* ZnAg₂SiTe₄ in No. 7: DFT (r2SCAN) net moment 0.00 μB/atom
* Cu3VSeS3 in Pmn21: r2SCAN+rVV10 net moment 0.00 μB/atom
* Ni2Be6Si in I41/amd: DFT (r2SCAN) net moment 0.00 μB/atom
* AgAsS in No. 62: hybrid DFT (HSE06) net moment 0.00 μB/atom
* Ga₂NiLi in No. 225: r2SCAN+rVV10 net moment 0.00 μB/atom
* OsWHf₂ in No. 225: DFT (r2SCAN) net moment 0.00 μB/atom
* ThTe₂O₆ in No. 14: r2SCAN+rVV10 net moment 0.00 μB/atom
* MgCu₂GeTe₄ in No. 121: r2SCAN+rVV10 net moment 0.00 μB/atom
* BaCu3Sn4O12 in Im-3: r2SCAN+U net moment 0.15 μB/atom
* CuSbTe2 in Cmc21: r2SCAN+rVV10 net moment 0.00 μB/atom
* K₂O in No. 164: HSE06+D3 net moment 0.00 μB/atom
* Ag₄Ni₂Te₂O₉ in No. 8: r2SCAN+U net moment 0.00 μB/atom
* Pb₄TeF₆ in No. 166: r2SCAN+rVV10 net moment 0.00 μB/atom
* ordered BeSe₀.₂₅S₀.₇₅ in No. 121: hybrid DFT (HSE06) net moment 0.00 μB/atom
* double perovskite TaAlSr₂O₆: DFT (r2SCAN) net moment 0.00 μB/atom
* Y2Os3In in R-3m: revTPSS net moment 0.00 μB/atom
* Cu₂BN in No. 164: DFT (r2SCAN) net moment 0.00 μB/atom
* Hg₂AsO₃ in No. 162: r2SCAN+rVV10 net moment 0.00 μB/atom
* Cu₂BaGeTe₄ in No. 40: r2SCAN+rVV10 net moment 0.00 μB/atom
* Os₄ThSrB₄ in No. 22: DFT (r2SCAN) net moment 0.00 μB/atom
* PtV₄B₄ in No. 71: DFT (r2SCAN) (remark: the magnetic order is undecided) net moment 0.00 μB/atom
* V3BN in P-3m1: DFT (r2SCAN) net moment 0.00 μB/atom
* Rh₄Mo₅Mg₃ in No. 123: DFT (r2SCAN) net moment 0.00 μB/atom
* Ru₄La₅P₄O₆ in No. 139: DFT (r2SCAN) net moment 0.00 μB/atom
* Si₂BP in No. 122: DFT (r2SCAN) net moment 0.00 μB/atom
* Re₁₂Tl₃Rb₆Cs₃Te₂₉Se in No. 146: r2SCAN+rVV10 net moment 0.00 μB/atom
* Ga₂BeO₄ in No. 62: DFT (r2SCAN) net moment 0.00 μB/atom
* TaTiFeO₆ in No. 102: r2SCAN+U net moment 0.00 μB/atom
* ZrHfCaN₃ in No. 164: DFT (r2SCAN) net moment 0.00 μB/atom
* Ir₃OsYCa in No. 160: DFT (r2SCAN) net moment 0.00 μB/atom
* Ni₃LaO₆ in No. 12: r2SCAN+U net moment 0.00 μB/atom
* WTe₉O₃₀ in No. 148: DFT (r2SCAN) net moment 0.00 μB/atom